Computed values

Crystal & Symmetry & Theory & Result \\
\hline
monoclinic Be8SnSi8Sb15 & C2, no. 5 & HSEsol & mass density 4.88 g/cc; formation energy ΔEcp relative to the most competing phases 64 meV/atom \\
BeSe & P63/mmc & r²SCAN & modulus of rigidity 21 GPa; Young's modulus 60 GPa \\